| Crystal | Case | Theory | Remark | Peak electron-impact TICS [Å²] | Position of the maximum in the electron ionisation cross-section [eV] |
|---|---|---|---|---|---|
| gaseous FeBr2(CO)2 | name: dibromodicarbonyliron | binary-encounter-Bethe (BEB) theory on G0W0 levels//ωB97X-D3(BJ) | not checked against measurements | 17.3 | 78 |